Relaxed structures from a DFT study of these cases:
- a regular C-C bond with added H and OH near the interface of SiO2 on the polar faces of 4H-SiC (model 4)
- a regular C-C bond near the interface of SiO2 on the polar faces of 4H-SiC (model 4)

They can include metastable forms and reference structures, such as a clean host or a free molecule. Learned potentials proposed many of the starting structures, and made any amorphous part.

A periodic cell (C92H10O63Si118, charge +1, net moment 1 μB), relaxed in r2SCAN:
283
Lattice="11.0972 0 0 -0.4268 11.089 0 -0.2095 -0.4619 25.8273" pbc="T T T"
C 8.884 4.119 0.645
C 10.213 9.213 0.558
C 1.645 0.392 0.712
C 9.738 1.121 0.721
C 6.713 1.915 0.691
C 0.761 3.328 0.713
C 7.175 9.962 0.684
C 4.179 10.664 0.743
C 3.769 2.573 0.832
C 5.921 4.714 0.812
C 2.946 5.532 0.781
C -0.043 6.277 0.764
C 8.046 7.03 0.791
C 5.07 7.735 0.827
C 2.182 8.559 0.767
Si 6.315 0.15 1.256
Si 0.351 1.606 1.345
Si 8.451 2.37 1.298
Si 10.594 4.567 1.342
Si 1.68 6.786 1.306
Si 9.77 7.518 1.309
Si 0.804 9.746 1.312
Si 8.919 10.457 1.257
Si 3.349 0.84 1.377
Si 2.479 3.816 1.357
Si 7.628 5.303 1.372
Si 4.645 6.005 1.363
Si 6.771 8.237 1.381
Si 5.445 3.055 1.518
Si 3.842 8.97 1.515
C 6.351 0.128 3.198
C 0.366 1.598 3.238
C 8.473 2.349 3.214
C 10.605 4.556 3.239
C 1.665 6.79 3.224
C 9.767 7.523 3.22
C 0.798 9.725 3.219
C 8.913 10.46 3.184
C 3.357 0.846 3.269
C 2.492 3.812 3.26
C 7.627 5.293 3.265
C 4.657 6.017 3.268
C 6.777 8.255 3.267
C 5.479 3.06 3.353
C 3.811 8.986 3.351
Si 9.753 1.103 3.838
Si -0.05 6.29 3.847
Si 10.186 9.238 3.848
Si 7.203 9.985 3.844
Si 1.645 0.363 3.867
Si 6.781 1.832 3.884
Si 3.761 2.573 3.912
Si 0.786 3.324 3.87
Si 8.906 4.061 3.871
Si 5.927 4.799 3.911
Si 2.934 5.541 3.866
Si 8.064 7.024 3.87
Si 5.087 7.743 3.914
Si 2.078 8.498 3.884
Si 4.231 10.727 3.895
C 9.755 1.103 5.742
C -0.054 6.283 5.746
C 10.186 9.242 5.745
C 7.201 9.984 5.748
C 1.65 0.366 5.762
C 6.782 1.837 5.778
C 3.779 2.578 5.791
C 0.791 3.319 5.762
C 8.909 4.056 5.763
C 5.928 4.8 5.79
C 2.933 5.541 5.76
C 8.059 7.02 5.762
C 5.075 7.756 5.792
C 2.075 8.501 5.771
C 4.225 10.725 5.782
Si 8.059 0.608 6.396
Si 5.072 1.352 6.416
Si 2.072 2.095 6.401
Si 10.184 2.823 6.392
Si 7.209 3.564 6.404
Si 4.213 4.307 6.396
Si 1.222 5.047 6.377
Si 9.337 5.784 6.382
Si 6.351 6.527 6.405
Si 3.36 7.264 6.395
Si 0.366 8.008 6.384
Si 8.478 8.751 6.378
Si 5.5 9.489 6.407
Si 2.511 10.228 6.394
Si 10.61 10.967 6.378
C -0.055 -0.116 8.277
C 8.058 0.607 8.295
C 5.076 1.349 8.32
C 2.081 2.104 8.3
C 10.185 2.821 8.303
C 7.211 3.566 8.305
C 4.22 4.302 8.286
C 1.224 5.044 8.271
C 9.332 5.784 8.281
C 6.34 6.531 8.291
C 3.359 7.259 8.291
C 0.365 8.008 8.286
C 8.474 8.753 8.277
C 5.496 9.491 8.317
C 2.512 10.228 8.294
Si 1.656 0.378 8.894
Si 9.755 1.093 8.927
Si 6.791 1.839 8.928
Si 3.798 2.585 8.92
Si 0.791 3.331 8.915
Si 8.918 4.063 8.927
Si 5.926 4.803 8.901
Si 2.934 5.523 8.891
Si -0.055 6.271 8.887
Si 8.046 7.023 8.886
Si 5.061 7.764 8.923
Si 2.082 8.496 8.898
Si 10.179 9.253 8.888
Si 7.207 9.982 8.934
Si 4.211 10.715 8.947
C 1.659 0.389 10.774
C 9.749 1.086 10.838
C 6.803 1.838 10.82
C 3.82 2.584 10.829
C 0.787 3.332 10.823
C 8.924 4.07 10.841
C 5.928 4.808 10.781
C 2.935 5.502 10.776
C -0.05 6.27 10.771
C 8.042 7.029 10.759
C 5.053 7.766 10.826
C 2.082 8.49 10.784
C 10.181 9.258 10.771
C 7.202 9.985 10.845
C 4.204 10.714 10.877
Si 9.762 7.518 11.33
Si 3.349 0.883 11.447
Si 0.356 1.595 11.409
Si 5.551 3.086 11.427
Si 2.51 3.774 11.42
Si 7.627 5.313 11.41
Si 4.63 6.024 11.399
Si 1.666 6.745 11.37
Si 6.774 8.257 11.433
Si 0.802 9.743 11.353
Si 6.353 0.131 11.486
Si 8.501 2.344 11.479
Si 10.621 4.585 11.489
Si 3.757 8.978 11.493
Si 8.909 10.444 11.51
C 9.764 7.514 13.15
C 1.704 6.677 13.222
C 0.814 9.748 13.195
C 0.329 1.583 13.277
C 5.717 3.132 13.304
C 7.625 5.343 13.298
C 4.607 6.014 13.278
C 6.776 8.251 13.33
C 6.342 0.152 13.396
C 3.27 0.98 13.405
C 8.539 2.36 13.405
C 2.497 3.634 13.356
C 10.619 4.62 13.522
C 3.73 8.989 13.48
H 4.689 2.822 13.61
C 8.908 10.407 13.555
Si 8.125 7.05 13.835
Si 1.566 0.327 13.879
C 3.219 2.413 13.884
Si 5.923 4.853 13.892
Si 2.936 5.45 13.897
Si 5.085 7.712 13.94
Si 9.773 1.093 13.996
Si 6.862 1.866 14.01
Si 0.741 3.273 13.96
Si 8.86 4.133 14.024
Si 0 6.482 13.956
Si 1.898 8.414 13.951
Si 10.333 9.087 13.956
Si 4.183 10.77 14.011
Si 7.121 9.941 14.073
C 0.373 8.011 15.175
O 3.423 2.488 15.389
O 1.397 0.36 15.53
O 5.641 4.888 15.526
O 2.82 5.381 15.532
O 8.442 6.997 15.452
O 9.999 1.236 15.643
O 6.963 1.923 15.648
O 0.926 2.953 15.628
O 8.59 4.357 15.648
O 5.361 7.491 15.555
O 4.239 10.696 15.648
H 4.177 3.056 15.672
O 6.744 9.856 15.698
H 2.548 2.836 15.777
Si 0.404 1.471 16.206
H 0.374 8.063 16.257
Si 8.459 5.753 16.499
Si 5.606 6.203 16.521
Si 5.443 10.214 16.639
Si 2.889 5.517 17.148
Si 6.731 1.85 17.244
O 7.039 6.015 17.299
O 9.787 5.731 17.404
O 5.47 2.841 17.518
O 1.435 6.108 17.54
O 4.301 6.27 17.49
O 6.27 0.358 17.592
O 0.55 1.44 17.782
O 4.854 9.191 17.767
O 3.196 4.091 17.866
O 7.994 2.076 18.237
Si -0.035 6.212 18.257
O -0.37 7.765 18.584
Si 4.467 3.416 18.657
O 10.48 10.379 19.159
Si 0.224 0.866 19.263
Si 4.573 9.608 19.328
O 3.932 -0.27 19.47
O 3.735 2.276 19.478
O 5.416 4.294 19.645
O 0.046 5.231 19.56
Si -0.029 8.949 19.636
O 10.107 1.784 19.826
Si 8.488 1.985 19.803
O 1.575 9.005 19.754
O 5.96 9.978 20.007
O 1.581 0.935 20.137
Si 3.201 0.961 20.21
O 2.24 6.465 20.226
O 4.018 8.352 20.191
O 7.929 3.392 20.421
Si 2.517 8.018 20.628
O 7.933 0.764 20.722
Si 1.082 5.45 20.772
Si 6.438 3.893 20.865
O 8.264 9.288 20.944
O 10.576 8.479 21.104
Si 7.062 10.342 21.091
O 1.818 4.152 21.407
O 5.789 2.598 21.576
O 8.561 6.753 21.722
O 3.644 1.084 21.769
Si 9.148 8.259 21.81
O 6.519 5.152 21.869
O 0.391 6.173 22.043
O 2.135 8.212 22.204
Si 4.573 2.163 22.529
O 6.546 10.075 22.605
Si 7.476 6.109 22.75
Si 2.45 4.373 22.909
O 3.795 3.516 22.958
Si 1.386 7.024 23.04
O 2.616 5.956 23.301
O 6.626 7.38 23.376
O 9.181 8.559 23.415
Si 6.241 8.948 23.738
O 5.212 1.539 23.886
O 8.226 5.172 23.883
O 4.634 9.035 23.948
O 7.655 2.547 24.047
O 2.967 -0.342 24.144
O 0.992 1.434 24.11
O 10.122 3.262 24.092
O 1.475 3.929 24.091
O -0.023 10.061 24.076
O 0.327 7.468 24.181
Si 10.372 8.682 24.521
Si 8.651 3.733 24.577
Si 1.469 0.006 24.682
Si 0.471 2.848 24.694
Si 6.276 2.275 24.865
Si 3.463 9.628 24.878
O 7.036 9.467 25.055
O 5.743 3.835 25.221
O 2.451 8.33 25.203
H 9.536 0.671 25.448
H 2.774 5.08 25.518
H -0.255 5.798 25.496
H 7.799 6.569 25.527
H 3.624 2.123 25.566
H 4.8 7.278 25.562

A periodic cell (C92H10O63Si118, charge +1, net moment 1 μB), relaxed in r2SCAN:
283
Lattice="11.0972 0 0 -0.4268 11.089 0 -0.2095 -0.4619 25.8273" pbc="T T T"
C 8.884 4.117 0.643
C 10.214 9.211 0.56
C 1.642 0.391 0.706
C 9.737 1.121 0.715
C 6.712 1.914 0.688
C 0.761 3.327 0.706
C 7.173 9.963 0.682
C 4.178 10.665 0.736
C 3.768 2.574 0.825
C 5.922 4.713 0.804
C 2.946 5.533 0.774
C -0.043 6.276 0.761
C 8.048 7.03 0.787
C 5.071 7.736 0.82
C 2.179 8.56 0.764
Si 6.313 0.151 1.252
Si 0.351 1.607 1.339
Si 8.451 2.37 1.294
Si 2.478 3.817 1.348
Si 10.594 4.566 1.336
Si 1.68 6.787 1.3
Si 9.771 7.518 1.307
Si 0.804 9.747 1.31
Si 8.92 10.458 1.251
Si 3.347 0.842 1.368
Si 7.629 5.302 1.366
Si 4.646 6.005 1.353
Si 6.772 8.237 1.374
Si 5.445 3.055 1.511
Si 3.841 8.971 1.506
C 6.352 0.131 3.193
C 0.368 1.601 3.231
C 8.474 2.35 3.21
C 10.608 4.558 3.234
C 1.667 6.792 3.218
C 9.77 7.525 3.216
C 0.8 9.729 3.215
C 8.916 10.464 3.179
C 3.358 0.849 3.261
C 5.48 3.062 3.347
C 2.494 3.815 3.252
C 7.629 5.295 3.26
C 4.661 6.018 3.259
C 6.782 8.258 3.26
C 3.814 8.989 3.343
Si 9.755 1.107 3.833
Si -0.047 6.292 3.84
Si 10.189 9.242 3.841
Si 7.207 9.988 3.836
Si 1.647 0.367 3.86
Si 6.784 1.835 3.878
Si 3.763 2.576 3.904
Si 0.789 3.326 3.863
Si 8.909 4.063 3.866
Si 5.93 4.8 3.903
Si 2.938 5.544 3.857
Si 8.068 7.026 3.863
Si 5.091 7.745 3.902
Si 2.081 8.502 3.874
Si 4.233 10.731 3.886
C 9.76 1.109 5.739
C -0.049 6.286 5.739
C 10.191 9.247 5.738
C 7.209 9.99 5.739
C 1.653 0.373 5.755
C 6.787 1.842 5.773
C 3.783 2.582 5.785
C 0.796 3.324 5.757
C 8.915 4.059 5.76
C 5.934 4.802 5.783
C 2.939 5.546 5.752
C 8.065 7.023 5.755
C 5.083 7.759 5.777
C 2.079 8.509 5.759
C 4.229 10.731 5.773
Si 8.065 0.615 6.392
Si 5.078 1.358 6.409
Si 2.076 2.1 6.396
Si 10.192 2.829 6.391
Si 7.216 3.568 6.401
Si 4.219 4.31 6.387
Si 1.228 5.051 6.369
Si 9.343 5.787 6.376
Si 6.357 6.529 6.394
Si 3.366 7.275 6.376
Si 0.372 8.012 6.374
Si 8.484 8.755 6.369
Si 5.508 9.494 6.388
Si 2.514 10.236 6.383
Si 10.614 10.972 6.373
C -0.051 -0.11 8.271
C 8.066 0.618 8.294
C 5.084 1.356 8.316
C 2.087 2.111 8.297
C 10.199 2.829 8.309
C 7.222 3.57 8.306
C 4.227 4.307 8.28
C 1.234 5.051 8.265
C 9.34 5.786 8.276
C 6.348 6.532 8.281
C 3.369 7.28 8.266
C 0.373 8.013 8.274
C 8.481 8.755 8.267
C 5.508 9.498 8.289
C 2.517 10.242 8.28
Si 1.657 0.386 8.891
Si 9.765 1.101 8.93
Si 6.797 1.847 8.933
Si 3.802 2.587 8.917
Si 0.806 3.34 8.918
Si 8.929 4.067 8.932
Si 5.933 4.804 8.896
Si 2.948 5.55 8.859
Si -0.048 6.275 8.878
Si 8.053 7.025 8.876
Si 5.073 7.775 8.896
Si 2.089 8.514 8.878
Si 10.187 9.255 8.877
Si 7.214 9.987 8.916
Si 4.225 10.715 8.926
C 2.957 5.554 10.73
C 8.05 7.026 10.749
C 1.657 0.399 10.769
C 9.761 1.095 10.843
C 6.804 1.849 10.834
C 3.813 2.58 10.838
C 5.933 4.803 10.783
C -0.041 6.272 10.763
C 5.073 7.78 10.793
C 2.088 8.516 10.763
C 10.189 9.257 10.756
C 7.21 9.991 10.819
C 4.223 10.708 10.835
C 0.81 3.349 10.852
C 8.938 4.071 10.852
Si 1.67 6.781 11.332
Si 9.77 7.519 11.318
Si 3.359 0.842 11.442
Si 0.368 1.609 11.434
Si 5.532 3.083 11.443
Si 2.547 3.85 11.358
Si 7.632 5.311 11.407
Si 4.657 6.051 11.368
Si 6.789 8.267 11.41
Si 0.802 9.761 11.351
Si 6.359 0.129 11.474
Si 8.507 2.343 11.492
Si 10.637 4.591 11.508
Si 3.774 8.977 11.466
Si 8.912 10.439 11.484
C 9.768 7.502 13.136
C 2.77 4.021 13.216
C 4.675 6.079 13.246
C 1.678 6.774 13.178
C 0.788 9.781 13.197
C 3.313 0.712 13.338
C 0.307 1.573 13.31
C 5.639 3.121 13.345
C 7.613 5.333 13.295
C 6.804 8.26 13.305
C 6.343 0.134 13.386
C 8.527 2.345 13.434
C 10.617 4.629 13.532
C 3.754 8.928 13.451
C 8.896 10.368 13.479
H 3.6 1.672 13.732
H 4.649 2.847 13.69
Si 8.132 7.045 13.823
Si 1.592 0.349 13.913
Si 5.912 4.858 13.905
Si 2.996 5.761 13.899
Si 5.139 7.738 13.926
Si 1.881 8.473 13.941
Si 10.322 9.085 13.931
Si 9.734 1.005 14.005
Si 6.83 1.853 14.032
Si 8.836 4.135 14.037
Si 0.005 6.498 13.958
Si 4.202 10.659 13.983
Si 7.133 9.941 14.055
Si 0.475 3.191 14.21
C 2.346 3.353 14.306
C 0.369 8.03 15.169
O 2.948 3.013 15.416
O 8.454 7.003 15.438
H 3.895 3.263 15.456
O 5.623 4.931 15.532
O 2.852 5.67 15.519
O 5.403 7.525 15.541
O 1.412 0.468 15.553
O 4.251 10.631 15.623
O 9.905 0.855 15.652
O 6.951 1.928 15.663
O 8.561 4.37 15.654
O 6.771 9.863 15.684
O 0.238 2.932 15.808
Si 0.231 1.356 16.273
H 0.359 8.083 16.251
Si 8.469 5.77 16.501
Si 5.624 6.248 16.529
Si 5.459 10.198 16.628
Si 2.915 5.622 17.159
Si 6.712 1.851 17.261
O 7.056 6.046 17.302
O 9.807 5.748 17.388
O 5.462 2.843 17.544
O 1.442 6.173 17.548
O 4.336 6.356 17.511
O 6.255 0.352 17.579
O 0.443 1.283 17.83
O 4.873 9.186 17.769
O 3.213 4.2 17.876
O 7.983 2.057 18.257
Si -0.029 6.225 18.266
Si 4.44 3.444 18.65
O -0.395 7.763 18.628
Si 0.175 0.828 19.347
Si 4.57 9.627 19.32
O 10.402 10.351 19.303
O 3.929 -0.247 19.445
O 3.67 2.309 19.454
O 0.066 5.224 19.551
O 5.392 4.304 19.657
Si -0.056 8.927 19.703
Si 8.47 1.987 19.828
O 1.549 9.014 19.789
O 10.089 1.798 19.891
O 5.956 9.989 20.008
O 1.563 0.921 20.165
Si 3.184 0.976 20.192
O 2.247 6.475 20.23
O 4.006 8.379 20.191
O 7.909 3.401 20.426
Si 2.513 8.028 20.641
O 7.921 0.763 20.749
Si 1.099 5.441 20.766
Si 6.415 3.895 20.867
O 8.252 9.273 20.97
Si 7.054 10.338 21.101
O 10.568 8.432 21.166
O 1.847 4.148 21.397
O 5.781 2.588 21.566
O 8.534 6.736 21.738
O 3.642 1.085 21.751
Si 9.123 8.239 21.841
O 6.487 5.142 21.888
O 0.404 6.144 22.046
O 2.136 8.203 22.219
Si 4.57 2.153 22.523
O 6.529 10.07 22.611
Si 7.448 6.097 22.764
Si 2.459 4.367 22.907
O 3.801 3.506 22.969
Si 1.386 7.009 23.043
O 2.621 5.947 23.312
O 6.606 7.373 23.391
O 9.156 8.538 23.446
Si 6.226 8.944 23.742
O 5.213 1.527 23.88
O 8.206 5.165 23.894
O 4.619 9.03 23.945
O 7.657 2.537 24.046
O 2.958 -0.338 24.137
O 0.966 1.424 24.103
O 10.119 3.271 24.088
O 1.478 3.915 24.081
O -0.027 10.046 24.07
O 0.319 7.453 24.178
Si 10.369 8.669 24.525
Si 8.646 3.728 24.577
Si 1.458 0 24.674
Si 0.466 2.845 24.686
Si 6.274 2.267 24.859
Si 3.453 9.631 24.872
O 7.021 9.473 25.055
O 5.745 3.829 25.214
O 2.44 8.335 25.2
H 9.534 0.672 25.442
H 2.771 5.082 25.51
H -0.258 5.797 25.493
H 7.804 6.569 25.524
H 3.625 2.125 25.558
H 4.801 7.28 25.554

A periodic cell (C92H10O63Si118, charge +1, net moment 1 μB), relaxed in r2SCAN:
283
Lattice="11.0972 0 0 -0.4268 11.089 0 -0.2095 -0.4619 25.8273" pbc="T T T"
C 8.885 4.118 0.647
C 10.214 9.21 0.555
C 1.645 0.39 0.711
C 9.737 1.12 0.719
C 6.712 1.915 0.69
C 0.762 3.326 0.711
C 7.175 9.961 0.684
C 4.18 10.663 0.743
C 3.768 2.572 0.83
C 5.921 4.713 0.811
C 2.946 5.531 0.78
C -0.044 6.276 0.763
C 8.045 7.029 0.791
C 5.069 7.734 0.827
C 2.182 8.558 0.765
Si 6.315 0.15 1.254
Si 0.351 1.605 1.341
Si 8.45 2.369 1.296
Si 10.594 4.565 1.34
Si 1.679 6.785 1.303
Si 9.769 7.517 1.307
Si 0.804 9.745 1.309
Si 8.919 10.456 1.253
Si 3.348 0.839 1.374
Si 2.478 3.814 1.354
Si 7.627 5.302 1.371
Si 4.644 6.004 1.361
Si 6.769 8.236 1.38
Si 5.444 3.054 1.515
Si 3.841 8.969 1.513
C 6.348 0.128 3.197
C 0.363 1.597 3.235
C 8.469 2.348 3.213
C 10.602 4.555 3.238
C 1.662 6.788 3.222
C 9.764 7.522 3.218
C 0.795 9.724 3.217
C 8.911 10.459 3.182
C 3.354 0.846 3.268
C 2.49 3.811 3.258
C 7.623 5.293 3.264
C 4.655 6.016 3.267
C 6.774 8.255 3.267
C 5.476 3.059 3.352
C 3.809 8.986 3.35
Si 9.748 1.102 3.834
Si -0.054 6.289 3.843
Si 10.183 9.237 3.844
Si 7.2 9.985 3.842
Si 1.642 0.362 3.864
Si 6.778 1.832 3.882
Si 3.758 2.572 3.909
Si 0.783 3.322 3.867
Si 8.902 4.061 3.869
Si 5.923 4.798 3.909
Si 2.931 5.54 3.863
Si 8.06 7.023 3.869
Si 5.084 7.742 3.912
Si 2.075 8.497 3.88
Si 4.228 10.726 3.893
C 9.748 1.102 5.74
C -0.059 6.282 5.742
C 10.18 9.242 5.741
C 7.196 9.985 5.747
C 1.644 0.365 5.759
C 6.776 1.838 5.778
C 3.774 2.578 5.79
C 0.785 3.318 5.759
C 8.902 4.056 5.762
C 5.922 4.799 5.79
C 2.928 5.54 5.758
C 8.053 7.019 5.762
C 5.071 7.754 5.791
C 2.07 8.5 5.768
C 4.22 10.725 5.781
Si 8.051 0.609 6.397
Si 5.067 1.352 6.415
Si 2.067 2.094 6.397
Si 10.178 2.822 6.387
Si 7.202 3.564 6.405
Si 4.208 4.306 6.394
Si 1.217 5.046 6.373
Si 9.332 5.784 6.379
Si 6.345 6.524 6.406
Si 3.354 7.263 6.392
Si 0.36 8.008 6.38
Si 8.473 8.751 6.375
Si 5.496 9.488 6.403
Si 2.505 10.227 6.389
Si 10.603 10.966 6.373
C -0.066 -0.116 8.27
C 8.046 0.611 8.303
C 5.068 1.349 8.323
C 2.074 2.104 8.297
C 10.176 2.82 8.296
C 7.203 3.566 8.31
C 4.213 4.302 8.288
C 1.217 5.044 8.266
C 9.325 5.784 8.278
C 6.332 6.526 8.297
C 3.351 7.26 8.288
C 0.358 8.009 8.28
C 8.466 8.754 8.274
C 5.49 9.488 8.312
C 2.505 10.227 8.288
Si 1.644 0.376 8.884
Si 9.747 1.094 8.925
Si 6.778 1.844 8.938
Si 3.788 2.585 8.918
Si 0.78 3.332 8.908
Si 8.913 4.063 8.923
Si 5.916 4.797 8.908
Si 2.925 5.525 8.887
Si -0.061 6.273 8.883
Si 8.04 7.024 8.882
Si 5.053 7.763 8.919
Si 2.074 8.497 8.893
Si 10.171 9.254 8.882
Si 7.198 9.981 8.932
Si 4.205 10.711 8.941
C 1.643 0.385 10.756
C 9.738 1.087 10.834
C 3.802 2.581 10.835
C 0.77 3.332 10.808
C 8.917 4.07 10.834
C 5.916 4.799 10.81
C 2.926 5.504 10.771
C -0.056 6.273 10.764
C 8.035 7.031 10.753
C 5.045 7.765 10.821
C 2.072 8.491 10.779
C 10.172 9.26 10.764
C 7.193 9.987 10.842
C 6.784 1.849 10.854
C 4.198 10.709 10.863
Si 9.758 7.522 11.323
Si 0.792 9.745 11.349
Si 3.33 0.862 11.429
Si 0.348 1.596 11.404
Si 5.515 3.083 11.431
Si 2.481 3.78 11.415
Si 7.631 5.316 11.404
Si 4.615 6.031 11.401
Si 1.659 6.748 11.369
Si 6.765 8.259 11.43
Si 6.341 0.125 11.489
Si 8.503 2.349 11.483
Si 10.614 4.589 11.485
Si 3.748 8.977 11.486
Si 8.901 10.445 11.508
C 9.767 7.524 13.14
C 1.704 6.679 13.223
C 0.811 9.757 13.192
C 0.328 1.586 13.266
H 4.362 2.725 13.327
C 2.467 3.638 13.333
C 7.645 5.356 13.281
C 4.599 6.023 13.277
C 6.769 8.253 13.326
C 6.334 0.149 13.397
C 3.257 0.953 13.353
C 8.558 2.365 13.404
C 5.715 3.141 13.422
C 10.616 4.63 13.498
C 3.722 8.99 13.462
C 8.901 10.407 13.543
Si 8.132 7.066 13.827
Si 1.563 0.341 13.884
C 3.276 2.42 13.852
Si 5.954 4.932 13.892
Si 2.926 5.437 13.899
Si -0.003 6.485 13.949
Si 5.072 7.73 13.941
Si 1.892 8.419 13.947
Si 9.787 1.083 14.005
Si 6.917 1.823 14.028
Si 0.723 3.277 13.976
Si 8.87 4.144 14.029
Si 10.331 9.095 13.953
Si 4.163 10.766 14.01
Si 7.12 9.94 14.076
H 5.213 3.024 14.414
O 3.567 2.431 15.203
C 0.368 8.015 15.17
O 8.442 7.016 15.441
O 1.407 0.392 15.524
O 5.734 4.979 15.516
O 2.853 5.338 15.533
O 10.007 1.181 15.643
O 0.791 3.004 15.613
H 3.234 3.236 15.629
O 8.591 4.384 15.647
O 5.341 7.543 15.558
O 4.225 10.652 15.639
O 7.025 1.904 15.653
O 6.75 9.873 15.7
Si 0.412 1.51 16.199
H 0.37 8.068 16.252
Si 8.466 5.783 16.504
Si 5.631 6.263 16.532
Si 5.436 10.213 16.638
Si 2.915 5.507 17.151
Si 6.766 1.848 17.253
O 7.063 6.085 17.321
O 9.806 5.756 17.39
O 1.459 6.111 17.524
O 4.315 6.288 17.483
O 6.228 0.376 17.578
O 5.588 2.909 17.555
O 0.544 1.459 17.777
O 4.881 9.181 17.774
O 3.232 4.099 17.883
O 8.052 2.003 18.232
Si -0.01 6.221 18.245
Si 4.515 3.426 18.648
O -0.338 7.774 18.578
O 10.509 10.388 19.163
Si 0.248 0.879 19.256
Si 4.593 9.603 19.333
O 3.806 2.252 19.445
O 3.942 -0.289 19.468
O 0.066 5.237 19.546
Si -0.005 8.956 19.636
O 5.408 4.32 19.678
Si 8.516 1.971 19.806
O 1.598 9.005 19.764
O 10.136 1.786 19.852
O 5.977 9.993 20.005
O 1.614 0.956 20.116
Si 3.232 0.963 20.188
O 2.261 6.464 20.226
O 4.045 8.347 20.202
O 7.932 3.385 20.389
Si 2.54 8.015 20.633
O 7.961 0.764 20.745
Si 1.098 5.449 20.762
Si 6.452 3.892 20.864
O 8.273 9.281 20.942
O -0.507 8.481 21.1
Si 7.078 10.343 21.095
O 1.828 4.149 21.401
O 5.816 2.595 21.584
O 8.579 6.749 21.724
O 3.664 1.087 21.753
Si 9.162 8.257 21.805
O 6.547 5.141 21.879
O 0.403 6.17 22.033
O 2.151 8.206 22.209
Si 4.588 2.163 22.52
O 6.555 10.07 22.606
Si 7.494 6.108 22.753
Si 2.459 4.367 22.902
O 3.807 3.514 22.951
Si 1.395 7.018 23.036
O 2.621 5.948 23.304
O 6.638 7.377 23.378
O 9.189 8.558 23.411
Si 6.248 8.944 23.737
O 5.215 1.537 23.884
O 8.241 5.178 23.894
O 7.659 2.55 24.049
O 4.641 9.031 23.951
O 2.973 -0.341 24.143
O 0.988 1.428 24.109
O 10.127 3.263 24.093
O 1.486 3.918 24.085
O -0.012 10.052 24.074
O 0.333 7.459 24.177
Si 10.379 8.675 24.517
Si 8.657 3.734 24.579
Si 1.474 0.003 24.679
Si 0.476 2.845 24.69
Si 6.277 2.276 24.862
Si 3.467 9.626 24.875
O 7.041 9.464 25.056
O 5.743 3.835 25.22
O 2.453 8.33 25.203
H 9.534 0.67 25.446
H 2.773 5.078 25.516
H -0.257 5.796 25.495
H 7.796 6.567 25.527
H 3.625 2.122 25.564
H 4.8 7.278 25.561
